Computed values

| Crystal | Space group | System | Functional | Remark | Net magnetic moment [μB per atom] | expt. |
|---|---|---|---|---|---|---|
| Fe2Co3Ag3 | P4mm | +2.4% uniaxial strain along [100], other dimensions held | PBE | - | 1.35 | - |
| Ag2CoSn | Fm-3m | - | PBE | - | 0.41 | - |
| CoNi₃ | R3̄m, #166 | -1.5% uniaxial strain along [0001], other dimensions held | WC | - | 0.85 | unstrained CoNi3 (Fm-3m): saturation moment per atom = 0.9 μB (extrapolated to 0 K and infinite field, magnetic induction) |
| CeTe₃ | - | ultrathin sheet | LDA | doubtful | 0.17 | - |
| MnSnCl₆ | R3, #146 | - | LDA+U | - | 0.62 | - |
| BiCr2FeO6 | R3 | - | PBE+U | - | 0.10 | - |
| V₈NiAg₂Cu | P4/mmm, #123 | - | PBE | - | 0.00 | - |
| Cr2Ga2GeO8 | C2/m | - | r²SCAN | - | 0.46 | - |